Calculated properties

At the GGA-PBEsol level, phosphorus solute at the Σ9 (114)[1-10] coincidence-site-lattice symmetric tilt boundary in bcc molybdenum (one impurity atom per 0.84 nm²) (remark: the same calculation in r2SCAN missed its lab check) shows a segregation energy from a substitutional site in bulk Mo (negative if bound) (most stable site) of -1.97 eV.